Calculated properties

crystal  space group  method  elastic shear modulus [GPa]  Young's modulus [GPa]
FeNi2SbO6  R3  DFT (r2SCAN)  88  231
ZrFe2Si2  I4/mmm  DFT (r2SCAN)  82  210
YMnSi  P4/nmm  DFT (r2SCAN)  66  157
titanium zinc oxide Ti3Zn2O  P4132  DFT (r2SCAN)  102  249
AlCuGeTe4  I-4  r2SCAN+rVV10  24  59
rhodium thallium lead selenide Rh3TlPbSe2  R-3m  r2SCAN+rVV10  50  129
MgSb2O6  P42/mnm  r2SCAN+rVV10  107  272
SrCd2Cl6  P-31m  r2SCAN+rVV10  12  33
scandium molybdenum oxide ScMo2O6  P21/c  DFT (r2SCAN)  109  281
barium gold tin oxide Ba4AuSn11O16  P1  DFT (r2SCAN)  15  39
scandium zirconium nitride Sc4ZrN5  Immm  DFT (r2SCAN)  174  414
actinium tin telluride Ac2SnTe  I41/amd  DFT (r2SCAN)  28  69